{"formula": "Na5PS4Cl2", "sg": "Amm2, orthorhombic", "xc": "r2SCAN", "electrons per atom (filled shells, P 3p)": 2.8, "electrons per atom (filled shells, S 3p)": 4.9, "band centre from the valence band top (filled shells, S 3p) [eV]": -1.81, "electrons per atom (filled shells, Cl 3p)": 5.8, "band centre from the valence band top (filled shells, Cl 3p) [eV]": -2.57}
{"formula": "BaCuP2O7", "sg": "P-1", "xc": "r²SCAN shifted to the HSE06 gap", "refractive index at 589 nm (along b)": 1.64, "refractive index at 589 nm (nearly perpendicular to the ab plane)": 1.69, "refractive index at 589 nm (perpendicular to the bc plane)": 1.75}
{"formula": "Cs2NpO2S2", "sg": "C2/m", "case": "237Np Mössbauer spectrum", "xc": "r²SCAN+rVV10", "isomer shift against NpAl2 (Np) [mm/s]": -45}
{"formula": "CdAu2F12", "sg": "C2/c, monoclinic", "xc": "r²SCAN + spin-orbit coupling", "valence spin splitting [meV]": 0.00, "valence spin splitting coefficient α [eV Å]": 0.00, "conduction spin splitting [meV]": 0.00, "conduction spin splitting coefficient α [eV Å]": 0.00}
{"formula": "Tl2Ti2O5", "sg": "C2/m, monoclinic", "xc": "HSE06", "calculated least direct gap [eV]": 3.34, "calculated band gap with spin-orbit coupling [eV]": 3.19, "calculated least direct gap with spin-orbit coupling [eV]": 3.21}
{"formula": "Na3OsN3", "sg": "Cmcm, orthorhombic", "xc": "r2SCAN", "volume [Å³/atom]": 16}
{"formula": "AcCrPuO6", "sg": "P-31c, trigonal", "xc": "r2SCAN", "electron density of states mass [m_e]": 24, "effective density of conduction states at 300 K [per cm³]": 2.9e+21, "distance to the next conduction band of its spin [eV]": 0.00, "distance to the conduction bottom of the other spin [eV]": 0.85, "hole mass [m_e]": 6.7, "hole density of states mass [m_e]": 5.6}
{"formula": "HfPtCu", "sg": "I4mm, tetragonal", "xc": "r2SCAN", "states at the Fermi level per eV per atom of its element (Hf 5d)": 0.47, "states at the Fermi level per eV per atom of its element (Pt 5d)": 0.15, "states at the Fermi level per eV per atom of its element (Cu 3d)": 0.030}